Within HSE, Tc substituting for Hf in baddeleyite-type hafnium oxide (charge -2, spin 1/2, about C1 symmetry, nucleus: Tc with 6 O at 2.07 to 2.33 Å, part of the defect and with the most spin) (remark: transition-metal guests' couplings missed their lab check; the orbital term is left out, and may be large) is found to have an isotropic ⁹⁹Tc hyperfine coupling a of -367 MHz and a technetium-99 anisotropic hyperfine coupling b (A∥ = a + 2b) of 97.7 MHz.
Within r2SCAN ΔSCF on r2SCAN+rVV10 geometries, a Cl atom (bonded to 3 Ta of the surface; one of 2 alike) of reacted BCl3 (split into BCl (on Ta) and 2 × Cl (on Ta)) on adsorbate-free Ta (110) facet (surface coverage 0.81 nm⁻²) (remark: not checked against measurements; other products may be lower) is found to have a BE(Cl 2p3/2) + Φ(adsorbate-free surface) − BE(Cl 2p3/2, Cl bonded to B in BCl3 gas) of -2.37 eV, a Cl 2p3/2 BE shift, initial-state part (adsorbate-free surface WF added, reference: Cl bonded to B in gas-phase BCl3) of 0.95 eV and a Cl 2p3/2 BE shift due to final-state effects, referenced to Cl bound to B in BCl3 vapor (WF of the adsorbate-free surface added to the BE) of -3.32 eV.
Within optB88-vdW//rev-vdW-DF2, a Me-amd adlayer on the Al-terminated (10-11) surface of Ni2Al3 (1.93 nm² cell, Me-amd: N,N'-dimethylacetamidinate) (remark: not checked against measurements) is found to have an average formation energy per adsorbate at a coverage of 3.6 nm⁻², relative to gas-phase CH4, NH3 and H2 of 2.17 eV.
Within r2SCAN+rVV10//rev-vdW-DF2, SiH2CH3/N(CH3)2-covered tetragonal WSi2(112) (Si-terminated, 4.0 N(CH3)2/nm²) (slab area 1.24 × 10⁻¹⁴ cm² per cell) (remark: the same calculation in rev-vdW-DF2 missed its lab check on clean surfaces) is found to have a formation energy w.r.t. CH4(g) + SiH4(g) + H2(g) of -0.20 eV.
Within RPBE//rev-vdW-DF2, the reaction CHCHCHCHCH* → CHCHCCHCH* + H* on Rh(100) (remark: not checked against measurements) is found to have an energy change of the surface reaction, each species adsorbed on its own of -0.39 eV.
A C atom (in C4H12N2Ti; bonded to 3 H and N; one of 4 alike) of the adsorbed product of the step Ti(NMe2)3* → Ti(NMe2)2* + NMe2* (earlier: Ti(NMe2)4 dissociates at its bond to NMe2) on adsorbate-free W (110) facet (surface coverage 0.88 nm⁻²) was studied in r2SCAN ΔSCF on r2SCAN+rVV10 geometries (remark: its lab check passed, but had no case like this; the product may have lower forms), where its C 1s BE (vs. E_F, one-point calibration to experiment) equals 285.48 eV.
Within HISS, a regular C-C bond with added Cl near the interface of SiO2 on the polar faces of 4H-SiC (model 4) (1.1 Å into the 4H-SiC from interface 1, the Si face, (0001), of 4H-SiC against SiO2) (remark: one site in one model; a metastable level in HSE06; the passivant doesn't stay bonded at the defect; the defect moves or rebonds away from this site; its depth differs with its charge; the same calculation in HSE06 missed its lab check) is found to have a trap energy E_T − E_V for the 0/-1 transition, with E_V of 4H-SiC of 1.78 eV.
Zr diffusion by exchange with a vacancy in Ru2Al3 in I4/mmm (initial configuration Zr on Ru site plus V(Ru), ground-state pair has Zr shifted to the Al site) was studied in RPBE on r2SCAN geometries (remark: the same calculation in r2SCAN missed its lab check), where its activation energy for diffusion with a frozen-in vacancy concentration equals 2.57 eV.